Simulation summary

- YCoAsH (P4/nmm): DFT-r2SCAN formation energy -0.83 eV per atom
- MgCu8Zn2 (Immm): DFT-r2SCAN hyperbolic spectral bandwidth Δ(ħω) 0.00 eV, absorptive part ε2 of the interband dielectric function averaged from 800 to 2500 nm 40
- Ba2 In1 Sr1 (No. 123): DFT-r2SCAN average volume of barium atoms by Bader partitioning 38.8 Å3, average volume of strontium atoms by Bader partitioning 67.5 Å3, average volume of indium atoms by Bader partitioning 56.2 Å3
- C10H12Cl2CuN4O2 (No. 2): r²SCAN+rVV10 average net Bader charge per Cu atom 1.11 e, average net Bader charge per C atom 0.29 e, average net Bader charge per O atom -1.24 e, average net Bader charge per N atom -0.92 e, average net Bader charge per H atom 0.29 e, average net Bader charge per Cl atom -0.68 e
- Au1 Pt2 Zn1 (No. 166): DFT-r2SCAN formation energy -0.28 eV per atom
- Ag3Sn (Imm2): DFT-r2SCAN elastic modulus c44 26.6 GPa, elastic modulus c55 22.4 GPa, elastic modulus c66 27.4 GPa
- Na3 Nb1 Se4 (No. 215): r²SCAN+rVV10 formation energy relative to the convex hull 109 meV per atom, cohesive energy 3.67 eV per atom, calculated density 2.25 g/cm^3
- Mg3 Mn4 O7 (No. 71): r²SCAN+U bulk modulus B0 161 GPa
- Ag2 Au2 Pd2 Pt1 (No. 12): DFT-r2SCAN Pd 4d partial density of states at the Fermi level per eV per Pd atom 0.62, Pt 5d partial density of states at the Fermi level per eV per Pt atom 0.94, Ag 4d partial density of states at the Fermi level per eV per Ag atom 0.051, Au 5d partial density of states at the Fermi level per eV per Au atom 0.070
- Ir: DFT-r2SCAN unscreened free-electron (Drude) plasma energy 10.80 eV, quasi-static Q_LSPR (−ε1/ε2) at 633 nm 0.58, solar-weighted absorptance of an optically thick sample 20 %, T_vis of a 10 nm film 10 %, absorptive part ε2 of the interband dielectric function averaged from 800 to 2500 nm 42
- O6 Pd2 V1 (No. 136): DFT-r2SCAN electric field gradient Vzz at V -6.57 ×10²¹ V/m², EFG asymmetry parameter η at the V site 0.88, magnitude of e²qQ/h at the V site 8.26 MHz, frequency of the uppermost V NQR line 1.62 MHz
- Au6 Ga1 Zn2 (No. 12): DFT-r2SCAN reflectivity (450 nm) 67 %, reflectivity (550 nm) 75 %, reflectivity (633 nm) 78 %, reflectivity (650 nm) 79 %
- C2 Co1 La1 (No. 9): DFT-r2SCAN nearest-neighbour C–C distance 1.36 Å, nearest-neighbour Co–C distance 1.95 Å, nearest-neighbour La–C distance 2.74 Å
- ordered NiGa0.25Al0.75 (No. 123): DFT-r2SCAN imaginary dielectric function ε2 (interband only) at 3 eV 11, imaginary dielectric function ε2 (interband only) at 5 eV 8.2
- Ba1 H4 N12 P6 (No. 42): DFT-HSE06 calculated min. direct gap 5.77 eV, calculated band gap including spin-orbit coupling 5.77 eV
- N3 Nb1 Sr3 (No. 176): DFT-r2SCAN 4d orbital population per Nb atom (occupied states) 3.5, DOS-weighted average of E − E_VBM over occupied Nb 4d states -2.33 eV, 2p orbital population per N atom (occupied states) 4.5, DOS-weighted average of E − E_VBM over occupied N 2p states -2.27 eV
- Li1 Pa1 S6 Sb2 (No. 146): r²SCAN+rVV10 basal-plane hole effective mass 1.3 m₀, hole effective mass along the c axis 2.9 m₀
- ordered SrMg0.5Zn0.5Pd (No. 72): DFT-r2SCAN hyperbolic spectral bandwidth Δ(ħω) 0.00 eV, absorptive part ε2 of the interband dielectric function averaged from 800 to 2500 nm 37
- Al3 Sc1 Th2 (No. 194): DFT-r2SCAN λ_dip (reflectance) 740 nm, reflectance at the dip 65 %
- Au1 Ir1 Zr2 (No. 38): DFT-r2SCAN reflectivity (450 nm) 49 %, reflectivity (550 nm) 49 %, reflectivity (633 nm) 50 %, reflectivity (650 nm) 51 %
- Ca1 Ge1 H2 O4 (No. 9): r²SCAN shifted to the HSE06 gap refractive index n for 589 nm light polarised at 24° to the c axis 1.70, RI at 589 nm (along b) 1.71, refractive index for 589 nm light polarised at an angle of 57° to the a-axis 1.72
- Er1 Pd1 Tl1 (No. 189): DFT-r2SCAN average volume of erbium atoms by Bader partitioning 16.3 Å3, average volume of palladium atoms by Bader partitioning 22.9 Å3, average volume of thallium atoms by Bader partitioning 25.2 Å3
- K2 Pa1 Pb1 S4 (No. 10): r²SCAN+rVV10 electron effective mass 9.80 m₀
- PdInTe (F-43m): DFT-r2SCAN plasma energy 4.68 eV, vF,rms 6.50 ×10⁵ m/s, ρλ 16.1 ×10⁻¹⁶ Ω m²
- C16H12K2O6 (No. 14): r²SCAN+rVV10 cell volume per atom 10.5 Å³/atom
- Br3 La1 N1 Sm1 (No. 12): r²SCAN+rVV10 average net Bader charge per La atom 1.95 e, average net Bader charge per Sm atom 1.91 e, average net Bader charge per N atom -1.74 e, average net Bader charge per Br atom -0.71 e
- Ga4 Ni1 Pd1 Sc2 (No. 38): DFT-r2SCAN imaginary dielectric function ε2 (interband only) at 3 eV 13, imaginary dielectric function ε2 (interband only) at 5 eV 9.2
- C10H12ClN3O (No. 2): DFT-HSE06 calculated min. direct gap 4.17 eV, calculated band gap including spin-orbit coupling 4.13 eV
- Cu6 Mg6 Sr1 (No. 71): DFT-r2SCAN hyperbolic spectral bandwidth Δ(ħω) 0.00 eV, absorptive part ε2 of the interband dielectric function averaged from 800 to 2500 nm 51
- Ag1 Cu2 O10 S2 (No. 12): DFT-r2SCAN electric field gradient Vzz at Ag -1.64 ×10²¹ V/m², EFG asymmetry parameter η at the Ag site 0.09, electric field gradient Vzz at Cu -16.1 ×10²¹ V/m², EFG asymmetry parameter η at the Cu site 0.21, magnitude of e²qQ/h at the Cu site 85.6 MHz, frequency of the uppermost Cu NQR line 43.1 MHz
- Cs1 S3 (No. 2): r²SCAN+rVV10 shifted to the HSE06 gap calculated energy difference ΔE (absorption onset minus band gap) 0.09 eV, lowest photon energy with direct absorption coefficient α_dir ≥ 10 μm⁻¹ 2.65 eV, direct absorption coefficient at 589 nm 0.00 per μm, theoretical maximum power conversion efficiency of a 0.5 μm thick solar cell from direct absorption 12.1 %
- Bi1 Ho1 Na2 S4 (No. 10): DFT-r2SCAN electric field gradient Vzz at Bi 2.93 ×10²¹ V/m², EFG asymmetry parameter η at the Bi site 0.27, magnitude of e²qQ/h at the Bi site 29.9 MHz, frequency of the uppermost Bi NQR line 4.95 MHz